DFT results

| crystal | symmetry | case | expt. | functional | result |
|---|---|---|---|---|---|
| C16H4Cl4N4 | P-1 | +1% biaxial strain in the (001) plane | - | r2SCAN+D3(BJ) | lattice constant a 5.811 Å; lattice constant b 6.187 Å; lattice constant c 10.23 Å; density 1.861 g/cm³; mean distance to the nearest neighbour 1.318 Å; shortest distance from N to its first shell of neighbours 1.293 Å |
| VAsSiO | Pmma | - | - | PBEsol | lattice constant a 5.515 Å; lattice constant b 3.612 Å; lattice constant c 5.391 Å; density 5.256 g/cm³; mean distance to the nearest neighbour 2.039 Å |
| orthorhombic La2CuO4 | - | - | a = 3.8 Å (on the paper's own axes), density = 7.03 g/cm³ (single crystal, annealed in N2) | r2SCAN | lattice constant a 5.312 Å; lattice constant b 13.12 Å; lattice constant c 5.472 Å; density 7.059 g/cm³; mean distance to the nearest neighbour 2.149 Å; shortest distance from Cu to its first shell of neighbours 1.911 Å |
| Sn4Ge10SiC | P1 | -2.25% biaxial strain in the (001) plane | - | r2SCAN | lattice constant a 6.835 Å; lattice constant b 7.966 Å; lattice constant c 8.201 Å; density 5.582 g/cm³; mean distance to the nearest neighbour 2.334 Å; shortest distance from C to its first shell of neighbours 2.026 Å |
| As4SO7 | P-1 | at 4.5 GPa | - | r2SCAN+D3(BJ) | lattice constant a 6.395 Å; lattice constant b 6.995 Å; lattice constant c 7.685 Å; density 4.460 g/cm³; mean distance to the nearest neighbour 1.748 Å; shortest distance from S to its first shell of neighbours 2.019 Å |
| Ga4AlInN6 | Cmmm | - | - | HSE06 | lattice constant a 4.294 Å; lattice constant b 12.72 Å; lattice constant c 4.285 Å; density 7.160 g/cm³; mean distance to the nearest neighbour 2.072 Å; shortest distance from Ga to its first shell of neighbours 1.998 Å |
| Zr2FeIr2CoAl2 | P-4m2 | - | - | PBEsol | lattice constant a 4.354 Å; lattice constant c 6.173 Å; density 10.44 g/cm³; mean distance to the nearest neighbour 2.668 Å; shortest distance from Fe to its first shell of neighbours 2.667 Å; longest distance from Fe to its first shell of neighbours 2.668 Å |
| Pb4Cu4TeSSe4 | P-1 | - | - | r2SCAN | lattice constant a 6.618 Å; lattice constant b 7.399 Å; lattice constant c 8.159 Å; density 7.764 g/cm³; mean distance to the nearest neighbour 2.580 Å; shortest distance from Te to its first shell of neighbours 2.686 Å |